Calculated properties

crystal  space group  system  functional  remark  result
ordered PbSe0.75S0.25  Pm-3m  -  PBE  -  arithmetic mean of the Voigt and Reuss shear moduli 27.06 GPa; modulus of elasticity (Hill average) 68.24 GPa; mixing energy relative to PbS and PbSe in the Fm-3m structure 9.261 meV/atom; Poisson's ratio (Voigt–Reuss–Hill average) 0.261; vL (polycrystal) 3.286 km s⁻¹; transverse sound velocity vt of the polycrystalline aggregate 1.868 km s⁻¹
TaSn4S10  P-3m1  neutral vacancy on the Sn sublattice (site 2 of 2), 45-atom supercell, referenced to the pure elements  PBE+rVV10L  doubtful: it includes the strain energy of another functional's geometry  ΔEf 6.25 eV
MnP-type CrP (010) surface  -  6.0 Å slab  r2SCAN  doubtful  mean density of states in a window of roughly ±0.2 eV centred on EF 0.927 states/eV per atom
Au2Bi  Fd-3m  neutral Au-on-Bi antisite, 24-atom cell, Bi-rich  optB86b-vdW  doubtful: it includes the strain energy of another functional's geometry  ΔEf 1.21 eV
ordered W0.5Mo0.5S2  P-6m2  neutral Cu interstitial, referenced to the elemental phases, 24 atoms per supercell, biaxial ε∥ = +3% in (0001)  optB88-vdW  doubtful: it includes the strain energy of another functional's geometry  ΔEf 1.65 eV
Li4TaBiNb2O12  R3  -  PBEsol  -  arithmetic mean of the Voigt and Reuss shear moduli 77.73 GPa; modulus of elasticity (Hill average) 191.3 GPa; elastic stiffness coefficient c11 208.9 GPa; elastic stiffness coefficient c12 55.60 GPa; elastic stiffness coefficient c13 74.95 GPa; elastic stiffness coefficient c33 241.2 GPa
MgPb3O4  P4mm  substitutional Tl impurity at the Pb site (site 3 of 3), 1 out of 12  PBEsol0  -  calculated E_LUMO − E_HOMO 0.000 eV
SnPtSe4  C2/c  sheet, 1 layer  PBE  -  calculated minimum direct band gap 1.442 eV